Simulation summary

- carbon (C) in Fd-3m, N_C-C_i pair, in its lowest form at each charge: r2SCAN V_rel (q = 0) 10.1 Å^3, lowest (most negative or least positive) strain derivative of the formation energy among defect orientations, (001) biaxial tension, q = 0 -698 meV/%, biaxial strain coefficient of the defect formation energy ((001) plane, tensile positive), highest value over all orientations, charge state 0 -120 meV/%, strain derivative of the defect formation energy for uniaxial stress along [110] (tensile strain positive), charge state 0, minimum over defect orientations -344 meV/%, dE_f/dε for uniaxial stress ∥ [110] (ε > 0 in tension, q = 0, max. over orientations) -50 meV/%
- low-cristobalite SiO2 (101) facet terminated by single silanols at 4.9/nm², C atom (in C8H14HfNO; bonded to H, 2 C and Hf; one of 5 alike) of the adsorbed product of the step O-Hf(C5H5)(NMe2)2* + MeOH → O-Hf(C5H5)(NMe2)(OMe)* + HNMe2 (earlier: HfCp(NMe2)3 binds at O-H and loses NMe2 as HNMe2), coverage 0.61 per nm²: PBEsol ΔSCF on r2SCAN+rVV10 geometries (remark: its lab check passed, but had no case like this; the product may have lower forms) C 1s core-level binding energy (CLBE, from the surface's pre-adsorption vacuum level, aligned to one measured peak) 290.28 eV
- tetragonal P42/nmc HfO2 with Yb substituting 18.8% of the cation sites and charge-compensating vacancies on 4.69% of the O sites, stress-free, one quasi-random Hf26Yb6O61 cell: HSE06 (remark: not checked against measurements; the tetragonal cell is distorted, and is tetragonal only on average; nearer to cubic than to tetragonal) average high-frequency dielectric constant ε∞ 4.30
- the Cu adatom on Al/Cu-terminated C2/m CuAl(20-1), ideal cut, cell with β = 125°: r2SCAN + transition-state theory with r2SCAN vibrations (remark: this method missed its lab check on pure metals' adatoms; a lower form of the defect may exist; another, rearranged cut of this plane is lower; this ideal face wouldn't be stable in equilibrium) log10[Dd (cm²/s)] along [0-10] at T = 300 °C -11.4, common logarithm of the surface mass-transport product δD (cm³/s) for diffusion along [0-10] in stoichiometric material at 100 °C -27.1, common logarithm of the surface mass-transport product δD (cm³/s) for diffusion along [0-10] in stoichiometric material at 300 °C -21.1, common logarithm of the surface mass-transport product δD (cm³/s) for diffusion along [0-10] in stoichiometric material at 400 °C -19.5
- β-silicon nitride in P6_3/m, N_Si, charge -2, spin 1/2, about C1 symmetry, nucleus: N with 1 N at 1.43 Å and 2 Si at 1.73 to 1.78 Å, 1.43 Å from the atom with the most spin: PBEsol on HSE06 geometries isotropic part of the nitrogen-14 hyperfine tensor -3.70 MHz, ¹⁴N anisotropic hyperfine constant b (A∥ = a + 2b) 3.80 MHz, ¹⁴N quadrupole coupling constant e²qQ/h 3.86 MHz, Voronoi atomic spin population ρ 0.075 electrons
- a-InZnO (In:Zn = 1:1), O atom (bonded to 1 In and 3 Zn at 1.93 to 2.18 Å) (the lower in coupling of 2 such), defect-free, quenched sample 2: LAK on r2SCAN geometries (remark: such values missed their lab check; a learned potential made the glass) oxygen-17 quadrupolar coupling C_Q -1.87 MHz
- gaseous MgCpH, name: (cyclopentadienyl)hydridomagnesium: ωB97X-D3(BJ) distance from the magnesium centre to a ligand carbon atom 2.315 Å, distance from the magnesium centre to a ligand hydrogen atom 1.696 Å, ∠(Cp_cent–Mg–H) 180 deg
- reaction PhEt* + O* → cyclo[C(CHCH3)CHCHCHCHCH]* + OH* on Ru(0001), PhEt: ethylbenzene: rev-vdW-DF2 (remark: a lower path, on which other bonds change too, may exist) dTS(C-H), breaking bond 1.48 Å, length of the forming H-O bond in the transition state 1.15 Å, ν_imag of the transition state (magnitude, slab frozen) 1123 cm-1, net Bader charge of the adsorbate at the transition state -1.00 e, ZPE correction to the forward barrier -0.14 eV
- untwisted double-layer WSe2 with staggered AbA BcB stacking order, under a vertical pressure of 2 GPa, sites lettered from the bottom, anions in capitals: HSE06 on r2SCAN+rVV10 geometries (remark: not checked against measurements) VBM at Γ relative to the vacuum level above -5.298 eV, projected weight of the highest-energy valence band state on layer 1 from the bottom 46 %, projected weight of the highest-energy valence band state on layer 2 from the bottom 54 %, CBM energy at the K point referenced to the top-surface vacuum level -3.559 eV, share of the CBM partial charge density in layer 1 from the bottom 100 %, share of the CBM partial charge density in layer 2 from the bottom 0.00 %
- gas-phase reaction MgI2 + H2O → MgI(OH) + HI: r2SCAN-D4//PBE0-D3(BJ) (remark: not checked against measurements) reaction enthalpy ΔHr at T = 298 K 78.1 kJ mol⁻¹
- one Rh atom on a free-standing 1H-WS2 sheet with a WS3 vacancy complex cut from the top side, three S neighbours of the missing W being absent, where it lands from above: r2SCAN+rVV10 (remark: this method missed its lab check) h above the central plane of the sheet -0.03 Å
- polar orthorhombic (Pca21) ZrO2 with La on 6.25% of the cation sites, Ge on 3.12% of the cation sites and compensating vacancies on 1.56% of the O sites, stress-free, one quasi-random Zr29La2GeO63 cell, single domain, axis 1 the long one and 3 along the polarization as counted from fluorite: LDA (remark: not checked against measurements) C44 62 GPa, C55 58 GPa, C66 92 GPa
- isolated neutral Br–Xe diatomic system, lowest electronic state found, relative to the separate atoms: scalar-relativistic Hartree-Fock (remark: not checked against measurements) interaction energy ΔE_int at 2.2 Å 4.443 eV, interaction energy ΔE_int at 2.4 Å 2.404 eV, interaction energy ΔE_int at 2.6 Å 1.327 eV, interaction energy ΔE_int at 2.8 Å 0.744 eV, interaction energy ΔE_int at 3 Å 0.420 eV
- amorphous-phase InGaZnO4, O atom (neighbours Zn at 1.94 Å (which has 5 O), Zn at 2.06 Å (4 O), In at 2.08 Å (5 O), In at 2.17 Å (5 O)), defect-free, quenched sample 1, 1 eV broadening, energy scale calibrated to ZnO's measured peak: r2SCAN with a full core hole (remark: such values missed their lab check; a learned potential made the glass) onset energy of the oxygen K-edge NEXAFS spectrum at the 0.25 Mb level 531.81 eV, spectral centroid Ec of the oxygen K-edge absorption in the range 528 to 548 eV 538.55 eV, O K-edge NEXAFS peak position (1st of 3) 534.4 eV, absorption peak position E_peak at the O K edge (peak 2 of 3) 536.0 eV, O K-edge XANES peak position (peak 3 of 3) 538.7 eV
- one Co atom on free-standing monolayer h-BN with a single B vacancy, at 4% biaxial tension, where it lands, in a periodic sheet of 71 atoms: HSE06+rVV10 on r2SCAN+rVV10 geometries HOMO energy relative to the vacuum level on the atom's side -6.68 eV, lowest unoccupied molecular orbital (LUMO) energy with respect to the vacuum on the atom's side of the sheet -3.43 eV
- CH2CHCH* on Pt(111): r2SCAN+rVV10//rev-vdW-DF2 (remark: the same calculation in rev-vdW-DF2 missed its lab check) formation energy w.r.t. CH4(g) + H2(g) 2.31 eV
- wurtzite AlN in P63mc, O on N's site next to interstitial H, charge +1, spin 1/2, about Cs symmetry, nucleus: Al with 3 N at 1.87 to 1.89 Å, 1 H at 1.96 Å and 1 O at 1.98 Å, 1.96 Å from the atom with the most spin, mean of 2 alike: r2SCAN on HSE06 geometries (remark: this charge is never the stable one; the isotropic part lacks core polarization) a_iso(²⁷Al) -23.7 MHz, ²⁷Al dipolar hyperfine coupling b (A∥ = a_iso + 2b) 1.85 MHz
- a-Al2O3 with an OH site density of 7.2 sites/nm², reaction [C6H5S]* + Mo(CO)6 → [C6H5S]Mo(CO)5* + CO at a full inhibitor layer of benzenethiol (bound by PhSH + OH* → C6H5S* + H2O; 2.7 per nm²), 1.11 nm² cell: optB88-vdW//r2SCAN+rVV10 (remark: not checked against measurements; one patch of a glass that a learned potential made; the slab has a lower form) ΔE, separated reactants → adsorbed products -0.46 eV, overall reaction energy, separated reactants to separated products -0.19 eV
- rearranged hydroxylated hexagonal La2O3(0001) surface with OH groups, after substitution of F for 10.0 OH per nm², 1.20 nm² cell: r2SCAN+rVV10 (remark: a rebuilt layer, which a real surface needn't reach) mean net atomic charge (Bader) of added F with 3 La neighbors -0.82 e, mean F-La bond length for added F bonded to 3 La 2.518 Å
- YScO3 (4H), stress-free: r2SCAN+rVV10 (remark: not checked against measurements; the 4H hexagonal cell is probably only metastable; the 4H hexagonal cell's phonons weren't tested) energy above the perovskite phase 498.0 meV per formula unit
- Si(100)-(2×1), with one OH and one H on each dimer, and every OH on the same side of the row, after replacing 3.4 OH per nm² by Cl, 1.18 nm² cell: rev-vdW-DF2//r2SCAN+rVV10 (remark: r2SCAN+rVV10 missed its lab check on level shifts) vacuum level shift relative to the unmodified surface, referenced to the electrostatic potential deep in the slab 0.93 eV
- oxygen vacancy (V_O) close to the interface between amorphous Al2O3 and amorphous InGa3Zn2O8, 1.2 Å into the amorphous Al2O3 from interface 1, at a site bonded to 2 Al + 1 Ga: HISS (remark: one site in one model; a nearby site is lower; a lower state of another sort isn't counted; includes a wider rearrangement of the stack; not converged with the cell's size; a lower structure may be missing; the same calculation in HSE06 missed its lab check) Hubbard U of the defect level, U_eff, with q = +1 as the middle charge state -0.93 eV
- Si(001) surface covered with Si4O5N2, Si dangling bond (backed by three Si, a centre of the Pb family) with N in place of the Si near the interface, 0.9 Å into the Si from interface 1: r2SCAN (remark: one site in one model; shallow levels aren't counted) stable defect charge state q from VBM to CBM of Si 0.00 e
- the gas-phase reaction Ta(nPr)F4 → TaHF4 + propene: r2SCAN-D4//PBE0-D3(BJ) (remark: not checked against measurements) reaction enthalpy ΔHr at T = 298 K 136.0 kJ mol⁻¹
- hafnium dioxide (HfO2) in Pca2_1, W_Hf: r2SCAN with HSE06 band edges (remark: such peaks were too low in GaN) vertical emission energy for radiative electron capture by the +2 state 2.30 eV
- bare W(110), reaction HfCp2Cl2 → Hf(C5H5)2Cl* + Cl* (HfCp2Cl2 = dichlorobis(cyclopentadienyl)hafnium) at a full inhibitor layer of bis(dimethylamino)dimethylsilane (bound by SiMe2(NMe2)2 → SiC4H12N* + C2H6N*; 1.3 per nm²), 1.48 nm² cell: r2SCAN+rVV10 (remark: not checked against measurements; its electronic state is in doubt; the inhibitors move aside, over an unknown barrier) saddle-point energy relative to the isolated reactants 0.98 eV, activation energy from the adsorbed state 1.43 eV
- amorphous In-Ga-Zn-O (In:Ga:Zn = 5:1:3), O atom (neighbours Zn at 1.89 Å (which has 3 O), In at 2.18 Å (5 O), In at 2.27 Å (5 O), In at 2.27 Å (5 O); 2.61 Å from the defect) at an O vacancy (charge +2; the missing O was bonded to 2 In and 2 Zn; nearest metals Zn at 2.3 Å, In at 2.6 Å, Zn at 2.8 Å, In at 2.8 Å and Ga at 3.1 Å): r2SCAN with half a core hole (remark: such values missed their lab check; a learned potential made the glass; includes a lasting rearrangement of the glass) E_onset(with defect) − E_onset(without defect) for the same atom's O K-edge absorption 0.01 eV, defect-induced shift of the same atom's O K-edge absorption centroid -0.16 eV
- α-gallium(III) nitride, Si_Ga-V_Ga pair, charge -2, atom: N with 3 Ga at 1.84 to 1.85 Å, 2.1 Å from the defect: HSE06 ΔSCF on r2SCAN geometries (remark: such values missed their lab check) change in nitrogen 1s binding energy from its perfect-crystal value -2.27 eV
- amorphous In-Ga-Zn-O (In:Ga:Zn = 3:1:1), In atom (with a share of the trapped electrons; neighbours O at 2.12, 2.12, 2.32 and 2.50 Å; nearest metal Ga at 2.71 Å; 1.69 Å from the defect) at an O vacancy (charge 0; the missing O was bonded to 3 In and 1 Ga; nearest metals In at 1.7 Å, Ga at 1.7 Å, In at 2.6 Å, In at 2.8 Å and In at 3.5 Å): r2SCAN (remark: not checked against measurements; a learned potential made the glass; with the core hole its sign may differ) initial-state chemical shift of the In 1s binding energy from its mean in the defect-free film 0.33 eV, initial-state In 1s core-level binding energy shift relative to the same atom in the defect-free structure 0.24 eV
- the gas-phase dissociation GaFBr⁻ → GaBr⁻ + F: ωB97M-V//ωB97X-D3(BJ) (remark: not checked against measurements) dissociation energy at 0 K 5.88 eV
- a-InGaO (In:Ga = 1:1), metal with a share of the trapped electrons at an O vacancy holding one H (charge -1; with two electrons trapped on metals): HSE06 on r2SCAN geometries (remark: such values missed their lab check; a learned potential made the glass; some sites may ionize in a larger cell; most sites are probably less stable than at charge +1) mean absolute ⁷¹Ga quadrupolar coupling constant C_Q over 4 sites where that atom is Ga 28.2 MHz, minimum magnitude of C_Q(⁷¹Ga) over 4 such Ga sites 12.7 MHz, upper end of the range of unsigned ⁷¹Ga quadrupole couplings C_Q at 4 such gallium sites 54.1 MHz, ⁷¹Ga NMR C_Q magnitude spread (1σ, 4 sites where that atom is Ga) 18.4 MHz
- isolated neutral K–Cu diatomic system, lowest electronic state found, head-on collision, by centre-of-mass energy: scalar-relativistic r2SCAN (remark: not checked against measurements) distance of closest approach r0 at E = 1 eV 1.820 Å, distance of closest approach r0 at E = 3 eV 1.662 Å, distance of closest approach r0 at E = 10 eV 1.426 Å, distance of closest approach r0 at E = 30 eV 1.192 Å, distance of closest approach r0 at E = 100 eV 0.924 Å, distance of closest approach r0 at E = 300 eV 0.704 Å